Simulation summary

Compound & Space group & Case & Method & Remark & Ionization potential [eV] & measured \\
\hline
(100)-oriented orthorhombic Y₂Mo₃O₁₂ surface & Pbcn & O termination above O and MoO, from the bulk band edges & HSE06 & - & 9.17 & - \\
(100)-oriented orthorhombic Sn₂IF₃ surface & Cmcm & Sn₂IF₃ termination above Sn₂IF₃, from the bulk band edges & HSE06 & - & 5.75 & - \\
(100)-oriented monoclinic Zn₂GeSiN₄ surface & P2₁ & ZnGeN termination above N, from the bulk band edges & r2SCAN & - & 6.25 & - \\
monoclinic barium titanium oxide (BaTi₂O₅) & C2/m & (010) surface, BaTi₂O₅ termination above BaTi₂O₅, from the bulk band edges & HSE06 & - & 6.06 & - \\
(001)-oriented monoclinic Pb₃SI₃Br surface & P2₁/m & I termination above Br, from the bulk band edges & HSE06 & - & 6.24 & - \\
monoclinic strontium calcium tungsten oxide (Sr₂CaWO₆) & P2₁/c & (10-1) surface, O termination above O, from the bulk band edges & HSE06 & - & 6.78 & - \\
RbHgSbSe3 & P21/c & (001) surface, ending in Hg over Se, from the bulk band edges & HSE06 & - & 4.75 & - \\
monoclinic MnO(SO₄) & C2/c & (11-1) surface, O termination above Mn, from the bulk band edges & r2SCAN+U & - & 7.26 & - \\
GaGeO3 & P-31m & (10-10) surface, ending in GaO2 over Ge2O2, from the bulk band edges & HSE06 & - & 7.51 & - \\
(011)-oriented monoclinic Na₂MnGeO₄ surface & Pc & half a layer of Na termination above Na and O, from the bulk band edges & r2SCAN+U & - & 4.14 & - \\
(10-1)-oriented monoclinic Ca₂Sb₂S₅ surface & P2₁/c & Ca termination above S, from the bulk band edges & HSE06 & - & 4.62 & - \\
monoclinic barium gadolinium chloride (Ba₂GdCl₇) & P2₁/c & (010) surface, Ba termination above Cl and Cl, from the bulk band edges & r2SCAN+rVV10 & - & 6.56 & - \\
(11-1)-oriented α-Bi₂O₃ surface & - & O termination above Bi, Bi, O and BiO₂, from the bulk band edges & HSE06 & - & 5.60 & - \\
(100)-oriented CsCl-type CsI surface & Pm-3m & half a layer of Cs termination above I, from the bulk band edges & HSE06 & - & 4.07 & CsI (Pm-3m): ionisation energy 6.45 eV (photoelectric threshold) \\
(11-1)-oriented monoclinic C₄H₈CuN₄O₈ surface & C2/c & O (out of HO₃) termination above N, H, O, HO₂ (out of HO₃) and H, from the bulk band edges & HSE06 & - & 8.21 & - \\
(111)-oriented half-Heusler ThNiSn surface & - & Sn termination above Ni, from the bulk band edges & HSE06 & - & 4.66 & - \\
chalcocyanite (CuSO₄) & - & (110) surface, O termination above 2 O, from the bulk band edges & r2SCAN & - & 7.85 & - \\
(001)-oriented wolframite-type FeNbO₄ surface & - & 2 O termination above FeNb, from the bulk band edges & r2SCAN+U & - & 7.26 & - \\
tetragonal barium selenide (BaSe₃) & P-42₁m & (001) surface, 2 Se termination above Se, from the bulk band edges & r2SCAN+rVV10 & - & 6.06 & - \\
orthorhombic strontium tungsten oxide (Sr₂WO₅) & Pnma & (001) surface, Sr termination above O, from the bulk band edges & r2SCAN & - & 4.36 & - \\
rhombohedral magnesium nickel oxide (MgNi₄O₈) & R-3m & (01-12) surface, O termination above Ni₂O₂, from the bulk band edges & HSE06 & - & 7.82 & - \\
GaTaO4 & C2/m & (100) surface, ending in O over Ga, O and O, from the bulk band edges & r2SCAN & - & 7.47 & - \\
monoclinic thorium titanium oxide (ThTi₂O₆) & C2/c & (110) surface, O termination above O and Ti, from the bulk band edges & HSE06 & - & 8.65 & - \\
trigonal magnesium indium aluminum fluoride (MgInAlF₆) & P312 & (11-20) surface, F termination above F and F, from the bulk band edges & r2SCAN & - & 6.62 & - \\
hexagonal rubidium yttrium telluride (RbYTe₂) & P6₃/mmc & (0001) surface, half a layer of Rb termination above Te, from the bulk band edges & HSE06 & The ionisation energy lies outside the usual range, so it may be wrong & 1.96 & - \\
(001)-oriented orthorhombic ordered Cd₀.₂₅Zn₀.₇₅Se surface & Amm2 & half a layer of Zn termination above 2 Se, from the bulk band edges & HSE06 & - & 5.80 & - \\
monoclinic thallium tin sulfide (Tl₂Sn₂S₃) & C2/c & (100) surface, half a layer of S termination above TlSn, from the bulk band edges & HSE06 & - & 5.22 & - \\
trigonal Se & P3121 & (11-20) surface, ending in Se over 2 Se, from the bulk band edges & r2SCAN+rVV10 & - & 5.36 & Se (P3121): ionisation energy 6 eV (photoemission threshold) \\
(201)-oriented monoclinic La₅O₂NS₄ surface & C2/m & S termination above N, from the bulk band edges & HSE06 & - & 5.13 & - \\
(103)-oriented orthorhombic TeF₄ surface & P2₁2₁2₁ & half a layer of F termination above F (out of TeF₃), half a layer of Te₂F₂, TeF₂ (out of TeF₃), 2 F, 2 F, half a layer of F and 2 F, from the bulk band edges & r2SCAN+rVV10 & - & 8.54 & - \\
BaPd2Se4 & P21/m & (201) surface, ending in 3 Se over BaPdSe, from the bulk band edges & HSE06 & - & 5.60 & - \\
(11-3)-oriented monoclinic KHgSbS₃ surface & C2/c & half a layer of K termination above S, from the bulk band edges & HSE06 & - & 5.23 & - \\